crystal  space group  functional  atomic volume [Å³ per atom]
IrCuZn4Si2  P-6m2  vdW-DF-cx  14